Q: What does r2SCANh give for Sr8Ag7Cu(AsO4)8 [Cmm2]?
A: The calculated fundamental gap including spin–orbit effects is 1.84 eV, the ρ_calc is 5.20 g/cm3 and the energy above the lowest-energy combination of other phases is 48 meV per atom.

Task: estimate the HSE result for PdSn7Si16O48 [P2].
Answer: calculated fundamental gap including spin–orbit effects 3.35 eV

Task: estimate the HSE result for Ac7ZnGa3ThN12 [P-1].
Answer: calculated fundamental gap including spin–orbit effects 2.66 eV

Task: estimate the r2SCANh result for Zn15Ti16RuO48 [R3].
Answer: calculated fundamental gap including spin–orbit effects 2.14 eV, ρ_calc 5.30 g/cm3 and energy above the lowest-energy combination of other phases 21 meV per atom

Q: What does HSE give for Dy15Mg2I16Cl31 [P1] (remark: 4f levels left out)?
A: The calculated fundamental gap including spin–orbit effects is 2.52 eV.

Task: estimate the HSE result for Ti16Ge8O47Se [Pm].
Answer: calculated fundamental gap including spin–orbit effects 3.64 eV, ρ_calc 2.57 g/cm3 and energy above the lowest-energy combination of other phases 72 meV per atom

Q: What does r2SCANh give for La8Ti7IrNb7WO48 [P1]?
A: The calculated fundamental gap including spin–orbit effects is 1.91 eV, the ρ_calc is 5.96 g/cm3 and the energy above the lowest-energy combination of other phases is 12 meV per atom.

Q: What does r²SCAN give for La11AgNb4O28 [P1]?
A: The calculated fundamental gap including spin–orbit effects is 1.35 eV.

Task: estimate the r2SCANh result for Mg5Zn21Ga2Se28 [Cm].
Answer: calculated fundamental gap including spin–orbit effects 1.01 eV, ρ_calc 4.84 g/cm3 and energy above the lowest-energy combination of other phases 51 meV per atom

Q: What does r²SCAN give for Sc4Cr5WO24 [Cmm2]?
A: The calculated fundamental gap including spin–orbit effects is 2.13 eV.

Q: What does r2SCANh give for Ga32As7P24N [P-43m]?
A: The calculated fundamental gap including spin–orbit effects is 1.60 eV, the ρ_calc is 4.49 g/cm3 and the energy above the lowest-energy combination of other phases is 28 meV per atom.

Q: What does HSE give for La5Y3O12 [Pm]?
A: The calculated fundamental gap including spin–orbit effects is 4.94 eV, the ρ_calc is 6.11 g/cm3 and the energy above the lowest-energy combination of other phases is 35 meV per atom.

Task: estimate the HSE result for SrO2 [Immm].
Answer: calculated fundamental gap including spin–orbit effects 4.25 eV

Q: What does r2SCANh give for In8Ga24BiP31 [R3m]?
A: The calculated fundamental gap including spin–orbit effects is 1.72 eV, the ρ_calc is 4.49 g/cm3 and the energy above the lowest-energy combination of other phases is 42 meV per atom.

Task: estimate the r2SCANh result for Mg11InSe4S8 [P1].
Answer: calculated fundamental gap including spin–orbit effects 1.55 eV and energy above the lowest-energy combination of other phases 77 meV per atom

Task: estimate the HSE result for Ti7Sn16OsO48 [Cmmm].
Answer: calculated fundamental gap including spin–orbit effects 2.08 eV, ρ_calc 6.42 g/cm3 and energy above the lowest-energy combination of other phases 33 meV per atom

Q: What does HSE give for Li23Zr12N23 [P31m]?
A: The calculated fundamental gap including spin–orbit effects is 1.60 eV.

Q: What does HSE give for BaSr8In12Se15 [P31m]?
A: The calculated fundamental gap including spin–orbit effects is 1.18 eV.

Task: estimate the HSE result for CrNb4V2SiO20 [P-4].
Answer: calculated fundamental gap including spin–orbit effects 3.21 eV

Task: estimate the r2SCANh result for W24N47F [C2].
Answer: calculated fundamental gap including spin–orbit effects 0.98 eV, ρ_calc 5.81 g/cm3 and energy above the lowest-energy combination of other phases 223 meV per atom

Task: estimate the HSE result for KBa15NpW7O40 [Cm].
Answer: calculated fundamental gap including spin–orbit effects 2.86 eV, ρ_calc 7.12 g/cm3 and energy above the lowest-energy combination of other phases 12 meV per atom

Task: estimate the HSE result for Cs4TaV2PN8 [I-42d].
Answer: calculated fundamental gap including spin–orbit effects 2.10 eV

Task: estimate the HSEsol result for Mg8Cd7Sn16GeP32 [P-4].
Answer: calculated fundamental gap including spin–orbit effects 0.54 eV, ρ_calc 4.15 g/cm3 and energy above the lowest-energy combination of other phases 36 meV per atom

Q: What does HSE give for AgCu9Be5Si5Te20 [I-4]?
A: The calculated fundamental gap including spin–orbit effects is 1.02 eV.

Q: What does HSE give for Cs5Ac5Ta6Nb4O35 [P4]?
A: The calculated fundamental gap including spin–orbit effects is 3.23 eV.

Q: What does HSE give for Tl2Ag5In5(SO4)12 [P2/m]?
A: The calculated fundamental gap including spin–orbit effects is 3.66 eV, the ρ_calc is 4.16 g/cm3 and the energy above the lowest-energy combination of other phases is 7 meV per atom.

Q: What does HSE give for Mg31Zn8RuO40 [P4/m]?
A: The calculated fundamental gap including spin–orbit effects is 2.84 eV.

Task: estimate the r2SCANh result for Ca24Sn3XeO32 [P4/mmm].
Answer: calculated fundamental gap including spin–orbit effects 2.39 eV, ρ_calc 3.74 g/cm3 and energy above the lowest-energy combination of other phases 108 meV per atom

Q: What does HSEsol give for Sc23RhTe12S24 [Pmm2]?
A: The calculated fundamental gap including spin–orbit effects is 1.41 eV, the ρ_calc is 3.94 g/cm3 and the energy above the lowest-energy combination of other phases is 67 meV per atom.

Task: estimate the r2SCAN+U result for Ni8CoGe7Te8O48 [P312].
Answer: calculated fundamental gap including spin–orbit effects 1.55 eV

Q: What does HSEsol give for Ag4Mg8Ga3SbSe16 [P-4m2]?
A: The calculated fundamental gap including spin–orbit effects is 1.17 eV, the ρ_calc is 4.48 g/cm3 and the energy above the lowest-energy combination of other phases is 56 meV per atom.

Q: What does HSE give for Mg6PdTe35O78 [P1]?
A: The calculated fundamental gap including spin–orbit effects is 1.29 eV.